r2SCAN+rVV10 predicts that the Pt(111)/w-AlN(0001)/Pt(111) capacitor in short circuit (8 cation planes thick, fcc Pt strained to fit the film, abrupt single-domain model, with 2/3 N added for each outermost cation at its top interface, polarized away from the top interface, at the interface that the polarization points away from) (remark: not checked against measurements; an electrode reconstructed) has an interlayer spacing between the last cation layer of the film and the first electrode layer of 5.13 Å, an out-of-plane buckling of the electrode's atomic layer adjacent to the film of 0.09 Å, a QTAIM charge per unit area on the closer half of the electrode of 0.71 e/nm², an average Bader charge of the film's outermost N atoms of -1.13 e and a furthest extent of the film's nitrogen beyond its last cation layer towards the electrode of 3.02 Å.
r2SCAN+rVV10 gives a shorted capacitor of tetragonal (P4mm) BaTiO3 (001) between Pt(001) electrodes (17 cation planes thick, ending in BaO, fcc Pt strained to fit the film, abrupt single-domain model, with La in place of all the outermost cations at its top interface, polarized away from the top interface, at the interface that the polarization points away from) (remark: not checked against measurements) an interlayer spacing between the last cation layer of the film and the first electrode layer of 2.71 Å, an out-of-plane buckling of the electrode's atomic layer adjacent to the film of 0.00 Å, a QTAIM charge per unit area on the closer half of the electrode of -2.49 e/nm², an average Bader charge of the film's outermost O atoms of -1.27 e and a furthest extent of the film's oxygen beyond its last cation layer towards the electrode of 0.04 Å.